{"compound": "Hf1 Pt5 Y4", "space_group": "No. 123", "method": "DFT-PBEsol", "mean atomic volume [Å3/atom]": 20.0}
{"compound": "Nb8Au", "space_group": "I4/mmm", "system": "-2% biaxial strain in the (001) plane", "method": "GFN1-xTB (tight binding)", "mean atomic volume [Å3/atom]": 17.8}